First-principles data

Task: estimate the LAK on r²SCAN geometries result for an O atom (bonded to 4 In; 3.73 Å from the defect) at interstitial H (charge -1; as a hydroxyl; nearest metals Ga at 2.3 Å, In at 2.7 Å, In at 2.8 Å, In at 2.9 Å and In at 3.1 Å) in amorphous oxide of In and Ga in the atomic ratio 3:1 (remark: such values missed their lab check; a learned potential made the glass; metals trap two of the electrons, and in HSE06 such forms are almost never as stable as charge +1; includes a lasting rearrangement of the glass).
Answer: quadrupole coupling C_Q of ¹⁷O 1.35 MHz

Q: What does optB88-vdW//rev-vdW-DF2 give for SiH2CH3 adsorption on CoSi(100) terminated by both Co and Si, bearing 1.9 preadsorbed ethylcyclopentadienyl ligands per nm² (lateral cell area: 1.56 nm²) (remark: the same calculation in rev-vdW-DF2 missed its lab check on clean surfaces; the clean surface's cell may differ in width)?
A: The change in adsorption energy from the clean surface (positive if weaker) is -0.06 eV.

Task: estimate the HSE06 on r²SCAN+rVV10 geometries result for polar orthorhombic (Pca21) Hf0.25Zr0.75O2 with Ba on 3.12% of the cation sites and compensating vacancies on 1.56% of the O sites (stress-free, one quasi-random Zr24Hf7BaO63 cell, uniform polarization reversal with the polar and spacer layers swapping roles) (remark: not checked against measurements).
Answer: switching barrier 54.4 meV per formula unit

Q: What does DFT-r2SCAN give for an In atom (bonded to 5 O and 1 H; to 6 O without the defect; 2.30 Å from the defect) at an O vacancy holding one H (charge +1; as H on metal; the missing O was bonded to 4 In; nearest metals In at 2.0 Å, In at 2.2 Å, In at 2.3 Å, In at 2.6 Å and In at 3.6 Å) in amorphous oxide of In and Ga in the atomic ratio 2:1 (remark: not checked against measurements; a learned potential made the glass; without the cell's charged background, about 0.2 eV higher per unit of positive charge; with the core hole its sign may differ)?
A: The initial-state In 1s binding-energy shift (relative to its element's mean in the defect-free film) is 0.20 eV and the initial-state In 1s binding-energy shift (relative to the same atom without the defect) is 0.42 eV.

Task: estimate the DLPNO-CCSD(T)/CBS//B3LYP-D4 plus ωB97M-V/SMD solvation result for Si–O bond scission in SiF3-OSiH3, a molecular model of SiO2, via acidic hydrolysis with H3O⁺ in water (explicit solvation by 2 further H2O, 1 mol dm⁻³ etchant, by an associative mechanism) (remark: this method missed its lab check; the vibrations don't confirm a saddle; probably too high, as the hydronium must stay beside the bond).
Answer: Gibbs energy of the first transition state relative to the separated reactants (Si-O forms, 25 °C) 65.2 kJ/mol

Q: What does HSE06-D3(BJ)//r²SCAN+rVV10 give for the etch step (*O)3Si(OH) + HF(g) + H2O(g) → (*O)3SiF + H2O(g) + H2O(g) (HF replacing OH, with H2O as the proton's relay) on amorphous SiO2 surface with 1.4 free OH/nm² (four-coordinate Si site, Si-O = 1.62/1.63/1.65/1.66 Å in the initial state, 1.62 Å bond dissociates, 1.45 nm² periodic cell) (remark: one patch of a glass that a learned potential made; one site of one small amorphous model; the surface is metastable, as it has a lower form)?
A: The theoretical gap of the thin slab with its surface states (before the step) is 6.90 eV, the highest occupied level of the slab (before the step, relative to vacuum) is -8.95 eV, the lowest unoccupied level of the slab (before the step, relative to vacuum) is -2.05 eV, the theoretical gap of the thin slab with its surface states (after the step, with any gaseous product gone) is 6.89 eV, the highest occupied level of the slab (after the step, with any gaseous product gone, relative to vacuum) is -8.99 eV and the lowest unoccupied level of the slab (after the step, with any gaseous product gone, relative to vacuum) is -2.10 eV.

Q: What does DFT-PBEsol give for cation-codoped polar orthorhombic ZrO2 containing Ge (6.25% of cation sites) and Ce (6.25% of cation sites) (no applied stress, one SQS realization with cell contents Zr28Ge2Ce2O64) (remark: not checked against measurements; uncertain, as one strain is very soft)?
A: The Hill bulk modulus is 186 GPa and the Hill shear modulus is 78 GPa.

Task: estimate the DFT-r2SCAN result for Ta at the metal/ceramic-type coincidence boundary joining Rh(111) to the Si-terminated (111) face of 3C-SiC (interfacial solute density of one atom per 0.75 nm², 4:3 surface cells in coincidence at 30°, SiC side strained by 0.7% and 0.7%) (remark: not checked against measurements; an idealized interface, with no sites tried inside the SiC; the conductor would break within itself first; includes a transfer of charge that parted faces wouldn't have).
Answer: free-surface segregation energy from a substitutional site in bulk Rh (negative if bound) (solute on the SiC fracture surface) 3.69 eV

Task: estimate the HISS result for a Si dangling bond (backed by three Si, a centre of the Pb family) near the interface of SiO2 on Si0.75Ge0.25(110) strained to Si (0.7 Å into the Si0.75Ge0.25 from interface 2, total charge 0, reaction: Si-H + H2O → Si-OH + H2) (remark: one path at one site in one model; the bonds that change differ from those named; the reactants have a lower arrangement; not checked against measurements).
Answer: forward barrier 1.42 eV

Q: What does HSE06 on r²SCAN+rVV10 geometries give for (Sc, P) co-doped monoclinic Hf0.5Zr0.5O2 (P21/c) with 9.38% Sc and 9.38% P on the cation sites (no applied stress, one SQS realization with cell contents Hf13Zr13Sc3P3O64) (remark: not checked against measurements)?
A: The theoretical band gap (counting any defect levels) is 5.14 eV.

Q: What does detailed balance with unit sticking on rev-vdW-DF2 give for Al(Me-amd)(CH3)2 adsorbed on NiAl(100) with Al termination (Me-amd: N,N'-dimethylacetamidinate) (remark: this method missed its lab check on binding energies; some starts fell apart, so it may be short-lived)?
A: The log10 of the desorption rate constant in s⁻¹ (200 °C) is -10.3, the log10 of the desorption rate constant in s⁻¹ (300 °C) is -4.7 and the log10 of the desorption rate constant in s⁻¹ (400 °C) is -0.7.

Task: estimate the PBE0-D3(BJ)//ωB97X-D3(BJ) (ωB97X-V for some structures) result for an intermediate of the gas-phase ligand exchange MoO2(acac)2 + SiH3N(CH3)2 → MoO2(N(CH3)2)(acac) + SiH3OC(CH3)(CHC(CH3)(O)) (singlet, with both the old and the new bonds; acac: acetylacetonate) (remark: not checked against measurements).
Answer: enthalpy at 298 K relative to the separated reactants -5.4 kJ/mol

Q: What does LAK on r²SCAN+rVV10 geometries give for Cd-substituted γ-InSe (R3m, 6.25% Cd on the In site, 1.1×10²¹ cm⁻³) (bulk layered crystal, periodic neutral dopants, site beside 3 Se and 1 In (lower half of its layer, along z), undoped r2SCAN+rVV10 lattice, site symmetry 3m, no SOC) (remark: the same calculation in HSE06 missed its lab check; another form is close in energy, and other methods may prefer it)?
A: The theoretical change in the band gap on doping (between the host-like band edges) is -0.066 eV.

Task: estimate the r²SCAN molecular dynamics result for the recoil ejection of HfF4 from the surface of fluorinated monoclinic HfO2(001), with 7.6 bridging F per nm², then modified (O replaced by 2 F: 0.9 per nm²) (kick along the outward normal to the group HfF4 as a whole with ligands that it shared with its neighbours, which has 3 Hf-O and 3 F-Hf bonds to the surface and whose Hf lies 1.70 Å below the highest atom, 1.06 nm² cell at 0 K, one trajectory after a recoil of 12.74 eV) (remark: may be off, as the trajectory didn't conserve energy well).
Answer: gain in potential energy (at 16.79 fs) 1.70 eV, gain in potential energy (at 37.59 fs) 3.33 eV, gain in potential energy (at 58.58 fs) 4.56 eV, gain in potential energy (at 85.58 fs) 6.83 eV, gain in potential energy (at 117.35 fs) 8.04 eV and gain in potential energy (at 154.68 fs) 8.20 eV

Q: What does r²SCAN+rVV10 give for the reaction H2O(g) → O(surface) + H2(g) on initially unpassivated iridium (111) surface with oxygen adsorbed to an areal density of 1.3 atoms/nm² (A = 0.76 nm² per surface cell) (remark: this method missed its lab check)?
A: The mean reaction energy (from zero up to this coverage) is 0.49 eV.

Q: What does optB86b-vdW on r²SCAN geometries give for vacancy-mediated Ga diffusion in tantalum nitride (TaN) (space group P-6m2, #187) (N-site species + V_N pair, chemical-potential range cut off by elemental precipitation or spontaneous vacancies, stability against other compounds not imposed) (remark: the same calculation in r2SCAN missed its lab check; may not be converged with the cell's size; diffusion in real samples may be far faster)?
A: The activation energy of diffusion with equilibrium vacancies (Ta-rich) is 5.42 eV and the activation energy of diffusion with equilibrium vacancies (N-rich) is 8.09 eV.